First-principles data

r²SCAN gives interstitial Co in zinc-blende GaAs in F-43m (in its lowest form at each charge) an isotropic elastic dipole in charge state +1 with the Fermi level at the VBM (positive for lattice expansion) of 3.0 eV.